Calculated properties

amorphous Ga-Zn oxide (Ga:Zn = 2:1), O atom (of those within 4 Å) whose 1s level changes most at an O vacancy (charge +2) by DFT-r2SCAN (remark: such values missed their lab check; a learned potential made the glass; some sites include a lasting rearrangement of the glass) → mean magnitude of the nuclear quadrupole coupling constant C_Q of ¹⁷O over the 9 sites bonded to 3 Ga 6.08 MHz, mean absolute ¹⁷O NQCC (C_Q) for the 3 sites with a first coordination shell of 3 Ga and 1 Zn 3.71 MHz, mean absolute ¹⁷O NQCC (C_Q) for the 3 sites with a first coordination shell of 1 Ga and 3 Zn 4.22 MHz
amorphous In-Ga-Zn oxide (In:Ga:Zn = 2:1:1), O atom (of those within 4 Å) whose 1s level changes most at an O vacancy holding one H (charge -1; with two electrons trapped on metals) by HSE06 on r2SCAN geometries (remark: such values missed their lab check; a learned potential made the glass; most sites may ionize in a larger cell; some sites aren't minima in HSE06; some sites include a lasting rearrangement of the glass; most sites are probably less stable than at charge +1) → mean magnitude of the ¹⁷O quadrupolar coupling constant C_Q over 34 sites 4.17 MHz, unsigned ¹⁷O QCC (C_Q), min. over 34 sites 1.17 MHz, largest absolute ¹⁷O quadrupole coupling constant C_Q among 34 sites 6.36 MHz, 1σ variation over 34 sites in the unsigned ¹⁷O NMR quadrupolar coupling C_Q 1.35 MHz, mean absolute ¹⁷O NQCC (C_Q) for the 6 sites with a first coordination shell of 2 In and 1 Ga 5.13 MHz, mean absolute ¹⁷O NQCC (C_Q) for the 3 sites with a first coordination shell of 2 In and 1 Zn 4.96 MHz
amorphous InGaO_x (In/Ga = 1/2), O atom (of those within 4 Å) whose 1s level changes most at an O vacancy holding one H (charge -1; with two electrons trapped on metals) by HSE06 on r2SCAN geometries (remark: such values missed their lab check; a learned potential made the glass; some sites may ionize in a larger cell; some sites aren't minima in HSE06; some sites include a lasting rearrangement of the glass; most sites are probably less stable than at charge +1) → mean absolute ¹⁷O NQCC (C_Q) for the 3 sites with a first coordination shell of 2 In and 2 Ga 3.14 MHz, mean absolute ¹⁷O NQCC (C_Q) for the 8 sites with a first coordination shell of 1 In and 2 Ga 5.10 MHz
In-Ga-Zn oxide (amorphous, 5:1:6 metal atomic ratio), hydroxyl's O at interstitial H (charge -1; with two electrons trapped on metals) by LAK on r2SCAN geometries (remark: such values missed their lab check; a learned potential made the glass; most sites may ionize in a larger cell; some sites aren't minima in HSE06; most sites include a lasting rearrangement of the glass; most sites are probably less stable than at charge +1) → mean magnitude of the ¹⁷O quadrupolar coupling constant C_Q over 31 sites 5.71 MHz, unsigned ¹⁷O QCC (C_Q), min. over 31 sites 3.11 MHz, largest absolute ¹⁷O quadrupole coupling constant C_Q among 31 sites 7.01 MHz, 1σ variation over 31 sites in the unsigned ¹⁷O NMR quadrupolar coupling C_Q 1.08 MHz, mean absolute ¹⁷O NQCC (C_Q) for the 6 sites with a first coordination shell of 2 In and 1 Zn 5.25 MHz, ⟨abs(C_Q)⟩ of ¹⁷O over 4 sites bonded to 1 In, 1 Ga and 1 Zn 6.37 MHz
In-Ga-Zn oxide (amorphous, 1:2:1 metal atomic ratio), O atom (of those within 4 Å) whose 1s level changes most at an O vacancy (charge +2) by HSE06 on r2SCAN geometries (remark: such values missed their lab check; a learned potential made the glass; some sites aren't minima in HSE06; some sites include a lasting rearrangement of the glass) → mean magnitude of the nuclear quadrupole coupling constant C_Q of ¹⁷O over the 3 sites bonded to 3 Ga 5.95 MHz, mean absolute ¹⁷O NQCC (C_Q) for the 3 sites with a first coordination shell of 2 In and 1 Ga 5.25 MHz, mean absolute ¹⁷O NQCC (C_Q) for the 3 sites with a first coordination shell of 1 In and 2 Ga 5.30 MHz, ⟨abs(C_Q)⟩ of ¹⁷O over 4 sites bonded to 1 In, 2 Ga and 1 Zn 3.55 MHz
In-Ga-Zn oxide (amorphous, 2:1:2 metal atomic ratio), O atom (of those within 4 Å) whose 1s level changes most at an O vacancy holding one H (charge -1; with two electrons trapped on metals) by LAK on r2SCAN geometries (remark: such values missed their lab check; a learned potential made the glass; most sites may ionize in a larger cell; some sites aren't minima in HSE06; some sites include a lasting rearrangement of the glass; most sites are probably less stable than at charge +1) → mean magnitude of the ¹⁷O quadrupolar coupling constant C_Q over 25 sites 3.28 MHz, unsigned ¹⁷O QCC (C_Q), min. over 25 sites 1.53 MHz, largest absolute ¹⁷O quadrupole coupling constant C_Q among 25 sites 5.95 MHz, 1σ variation over 25 sites in the unsigned ¹⁷O NMR quadrupolar coupling C_Q 1.10 MHz, mean absolute ¹⁷O NQCC (C_Q) for the 3 sites with a first coordination shell of 3 In and 1 Zn 1.93 MHz, ⟨abs(C_Q)⟩ of ¹⁷O over 3 sites bonded to 1 In, 1 Ga and 1 Zn 4.24 MHz
amorphous InGaO_x (In/Ga = 1/1), O atom (of those within 4 Å) whose 1s level changes most at interstitial H (charge -1) by HSE06 on r2SCAN geometries (remark: such values missed their lab check; a learned potential made the glass; some sites include a lasting rearrangement of the glass; most sites probably have a lower form) → mean absolute ¹⁷O NQCC (C_Q) for the 4 sites with a first coordination shell of 2 In and 2 Ga 3.03 MHz, mean absolute ¹⁷O NQCC (C_Q) for the 5 sites with a first coordination shell of 3 In and 1 Ga 2.94 MHz, mean absolute ¹⁷O NQCC (C_Q) for the 11 sites with a first coordination shell of 1 In and 2 Ga 5.19 MHz